At the r²SCAN level, Zn3(AsO4)2 (zinc arsenate) (P21/c, monoclinic) (calculated at 300 K) shows a cubic-to-harmonic force ratio in percent at classical thermal displacements of 15, a four-phonon scattering as a percentage of all scattering of heat-carrying phonons of 26 and an off-diagonal contribution to lattice thermal conductivity in percent of 47. At the HSE06 + SOC level, conduction-band electrons in RuGa3 (P42/mnm, tetragonal) shows a Seebeck coefficient at 600 K and a carrier concentration of 1e+18 cm⁻³ of -614 μV K⁻¹, a Seebeck coefficient at 600 K and a carrier concentration of 1e+19 cm⁻³ of -424 μV K⁻¹, a Seebeck coefficient at 600 K and a carrier concentration of 1e+20 cm⁻³ of -239 μV K⁻¹ and a Seebeck coefficient at 600 K and a carrier concentration of 1e+21 cm⁻³ of -117 μV K⁻¹.